a-GeTeSe (atomic ratio Ge:Te:Se = 17:45:38) by r2SCAN+rVV10 (remark: a learned potential made the glass) -> harmonic phonon specific heat at 500 K 0.246 J/g·K, harmonic phonon specific heat at 600 K 0.247 J/g·K
amorphous Ge30P10Se60 by r2SCAN+rVV10 (remark: a learned potential made the glass) -> harmonic phonon specific heat at 100 K 0.221 J/g·K, harmonic phonon specific heat at 150 K 0.271 J/g·K, harmonic phonon specific heat at 200 K 0.298 J/g·K, harmonic phonon specific heat at 250 K 0.313 J/g·K, harmonic phonon specific heat at 300 K 0.322 J/g·K, harmonic phonon specific heat at 400 K 0.331 J/g·K
amorphous Si52B25Zr23 oxide by r2SCAN+rVV10 (remark: a learned potential made the glass) -> harmonic phonon specific heat at 100 K 0.245 J/g·K, harmonic phonon specific heat at 150 K 0.373 J/g·K, harmonic phonon specific heat at 200 K 0.479 J/g·K, harmonic phonon specific heat at 250 K 0.567 J/g·K, harmonic phonon specific heat at 300 K 0.641 J/g·K, harmonic phonon specific heat at 400 K 0.752 J/g·K
NiSiB amorphous alloy (atomic ratio Ni:Si:B = 80:2:18) by r²SCAN (remark: a learned potential made the glass) -> harmonic phonon specific heat at 500 K 0.477 J/g·K, harmonic phonon specific heat at 600 K 0.485 J/g·K
amorphous Sb34Ge17Se49 by r2SCAN+rVV10 (remark: a learned potential made the glass) -> harmonic phonon specific heat at 500 K 0.266 J/g·K, harmonic phonon specific heat at 600 K 0.267 J/g·K
amorphous La61Y39 oxide by r2SCAN+rVV10 (remark: a learned potential made the glass) -> harmonic phonon specific heat at 100 K 0.181 J/g·K, harmonic phonon specific heat at 150 K 0.259 J/g·K, harmonic phonon specific heat at 200 K 0.311 J/g·K, harmonic phonon specific heat at 250 K 0.345 J/g·K, harmonic phonon specific heat at 300 K 0.368 J/g·K, harmonic phonon specific heat at 400 K 0.394 J/g·K
a-GeAsSbS (atomic ratio Ge:As:Sb:S = 16:6:10:68) by r2SCAN+rVV10 (remark: a learned potential made the glass) -> harmonic phonon specific heat at 500 K 0.477 J/g·K, harmonic phonon specific heat at 600 K 0.483 J/g·K
a-Ti$_{29.9}$Ta$_{3}$O$_{67.2}$ by r2SCAN+rVV10 (remark: a learned potential made the glass) -> harmonic phonon specific heat at 100 K 0.214 J/g·K, harmonic phonon specific heat at 150 K 0.348 J/g·K, harmonic phonon specific heat at 200 K 0.455 J/g·K, harmonic phonon specific heat at 250 K 0.536 J/g·K, harmonic phonon specific heat at 300 K 0.596 J/g·K, harmonic phonon specific heat at 400 K 0.674 J/g·K
FeNbSiB amorphous alloy (atomic ratio Fe:Nb:Si:B = 58:16:16:10) by r²SCAN (remark: a learned potential made the glass) -> harmonic phonon specific heat at 100 K 0.223 J/g·K, harmonic phonon specific heat at 150 K 0.312 J/g·K, harmonic phonon specific heat at 200 K 0.364 J/g·K, harmonic phonon specific heat at 250 K 0.395 J/g·K, harmonic phonon specific heat at 300 K 0.415 J/g·K, harmonic phonon specific heat at 400 K 0.437 J/g·K
a-Hf$_{23.4}$La$_{12.7}$Sr$_{3.6}$O$_{42.2}$N$_{18.1}$ by r2SCAN+rVV10 (remark: a learned potential made the glass) -> harmonic phonon specific heat at 500 K 0.317 J/g·K, harmonic phonon specific heat at 600 K 0.325 J/g·K
a-La$_{24.8}$Hf$_{9.2}$Ta$_{3}$O$_{63}$ by r2SCAN+rVV10 (remark: a learned potential made the glass) -> harmonic phonon specific heat at 500 K 0.347 J/g·K, harmonic phonon specific heat at 600 K 0.356 J/g·K
a-Si$_{21.1}$Mg$_{11.3}$La$_{4.3}$K$_{2.3}$O$_{61}$ by r2SCAN+rVV10 (remark: a learned potential made the glass) -> harmonic phonon specific heat at 100 K 0.254 J/g·K, harmonic phonon specific heat at 150 K 0.388 J/g·K, harmonic phonon specific heat at 200 K 0.496 J/g·K, harmonic phonon specific heat at 250 K 0.581 J/g·K, harmonic phonon specific heat at 300 K 0.650 J/g·K, harmonic phonon specific heat at 400 K 0.749 J/g·K
a-Zr$_{25.7}$Mg$_{11.5}$O$_{62.8}$ by r2SCAN+rVV10 (remark: a learned potential made the glass) -> harmonic phonon specific heat at 500 K 0.615 J/g·K, harmonic phonon specific heat at 600 K 0.636 J/g·K
amorphous Zn40Sn23Al21In16 oxide by r2SCAN+rVV10 (remark: a learned potential made the glass) -> harmonic phonon specific heat at 500 K 0.536 J/g·K, harmonic phonon specific heat at 600 K 0.554 J/g·K
WAl amorphous alloy (atomic ratio W:Al = 78:22) by r²SCAN (remark: a learned potential made the glass; some cells are partly ordered) -> harmonic phonon specific heat at 500 K 0.163 J/g·K, harmonic phonon specific heat at 600 K 0.164 J/g·K
a-GeTeSe (atomic ratio Ge:Te:Se = 28:60:12) by r2SCAN+rVV10 (remark: a learned potential made the glass) -> harmonic phonon specific heat at 100 K 0.182 J/g·K, harmonic phonon specific heat at 150 K 0.206 J/g·K, harmonic phonon specific heat at 200 K 0.217 J/g·K, harmonic phonon specific heat at 250 K 0.223 J/g·K, harmonic phonon specific heat at 300 K 0.226 J/g·K, harmonic phonon specific heat at 400 K 0.230 J/g·K